Computed values

gas-phase reaction Hf(SiH3)Cl3 → Hf(SiH3)Cl2 + Cl | ωB97M(2)//PBE0-D3(BJ) (remark: not checked against measurements) | bond strength as the dissociation enthalpy at T = 298 K 526.9 kJ mol⁻¹
(314) twinning boundary in β-phase Sn | r²SCAN (remark: not checked against measurements) | bulk work of separation W_sep for the same planes as the GB 0.90 J/m2